compound & symmetry & case & theory & remark & result & experiment \\
\hline
reidite (zirconium silicate) & - & H_{O}, substitution level 1/16 & HSE06 & - & theoretical largest eigenvalue gap in the neighborhood of the Fermi level 4.056 eV; theoretical E_LUMO − E_HOMO 1.293 eV; net spin magnetisation per cell 1 μB; largest local magnetic moment (spin contribution) 0.292 μB & undoped ZrSiO4 (amorphous): band gap = 6.0 eV \\
chalcopyrite copper aluminum disulfide & - & Fe_{Al}, substitution level 1/8 & PBEsol & - & net spin magnetisation per cell 5 μB; largest local magnetic moment (spin contribution) 3.268 μB & - \\
Mo4Co3 & P6/mmm & - & r2SCAN & - & atomic volume 13 A^3/atom & - \\
Ca2BiAsO6 & Cmc2_1 & Sb_{Bi}, substitution level 1/4 & PBEsol & - & substitution energy -0.2 eV & - \\
scandium platinum telluride (Sc6PtTe2) & P31m & - & r²SCAN+SOC & - & density of electronic states g(E) within roughly 0.4 eV on either side of the Fermi level 0.988 states/eV per atom & - \\
silver indium aluminum telluride (AgIn4AlTe8) & P-42m & - & HSE06 & - & theoretical largest eigenvalue gap in the neighborhood of the Fermi level 1.193 eV; theoretical E_LUMO − E_HOMO 1.193 eV & - \\
hafnium indium boride (Hf2InB2) & Cmmm & (1 1 0) slab, d_slab = 9.1 Å & r²SCAN+SOC & - & vacuum work function 3.7 eV & - \\
Sr2Cu4GaSn3 intermetallic & P-4m2 & V_{Sn}⁰ (5-fold site), cell size N_atoms = 30 & PBEsol & - & density of electronic states g(E) within roughly 0.4 eV on either side of the Fermi level 0.458 states/eV per atom & - \\
HfV3In2C2 & P3m1 & Ti substituting for V (site 3 of 3), 1 in 12 & optB88-vdW & doubtful: it includes the strain energy of another functional's geometry & substitution energy -0.9 eV & - \\
calcium iridium silicide (Ca3Ir4Si4) & I-42m & Ag_{Ir}, substitution level 1/12 & r2SCAN & - & density of electronic states g(E) within roughly 0.4 eV on either side of the Fermi level 0.313 states/eV per atom & - \\
scandium aluminum nitride (ScAl2N3) & P3m1 & V_{N}⁰ (site 6 of 6), cell size N_atoms = 48 & r2SCAN & - & average outward relaxation of the first-neighbor shell around the defect 0.014 Å; largest host-atom relaxation distance 0.054 Å & - \\
iridium tungsten oxide (IrWO5) & Amm2 & V_{Ir}⁰, cell size N_atoms = 28 & vdW-DF-cx & - & density of electronic states g(E) within roughly 0.4 eV on either side of the Fermi level 0.266 states/eV per atom & - \\
BiVO4 (bismuth vanadate) & C2 & - & BLYP+U & - & theoretical electronic band gap 3.2 eV & - \\
La5PSe4 & I4/mmm & Se_{i}⁰, 30-atom supercell, elemental reference states & r2SCAN & - & E_f 0.7 eV & - \\
lanthanum yttrium phosphide (LaYP2) & R-3m & Se_{P}, doped with 7.14% selenium & r2SCAN & - & unit cell dimension a 4.157 Å; c 20.37 Å; avg. dopant–NN distance (6 neighbors) 3.017 Å; volumetric strain based on volume per atom 0.098 % & - \\
HgGeS & - & (11-20)-oriented film, ~9 Å thick, outermost Ge replaced by Si & SOGGA & - & electron affinity (EA) 4.6 eV & - \\
HfGeO4 (hafnium germanate) & P4/nbm & (1 0 0) slab, d_slab = 5.1 Å & TASK & - & theoretical electronic band gap 5.4 eV & - \\
Ca2Zn2In intermetallic & P4/mbm & - & LDA & - & density of electronic states g(E) within roughly 0.4 eV on either side of the Fermi level 0.596 states/eV per atom & - \\
KMgSbBr6 & P312 & - & r2SCAN & doubtful & electron band mass 1.10 m0 & - \\
Ag3Cu intermetallic & P-6m2 & Pt_{Cu}, substitution level 1/9 & r2SCAN & - & density of electronic states g(E) within roughly 0.4 eV on either side of the Fermi level 0.274 states/eV per atom & - \\
francium sodium iron chloride (Fr2NaFeCl6) & Fm-3m & (1 1 0) slab, d_slab = 14.6 Å & r²SCAN+rVV10 & doubtful: it includes the strain energy of another functional's geometry & surface formation energy 0.3 J/m^2 & - \\
LaAuIn5 & P4/mmm & Pb substituting for In (12-fold site), 1 in 20 & HSE06 & - & density of electronic states g(E) within roughly 0.4 eV on either side of the Fermi level 0.385 states/eV per atom & - \\
monoclinic indium vanadate & C2/m & Te_{In} (site 1 of 2), doped with 25% tellurium & r²SCAN+rVV10 & doubtful & theoretical largest eigenvalue gap in the neighborhood of the Fermi level 1.263 eV & - \\
AlNbCN & P3m1 & Nb_{i}⁰, 36-atom supercell, elemental reference states & HSE06 & doubtful: it includes the strain energy of another functional's geometry & E_f 1.8 eV & - \\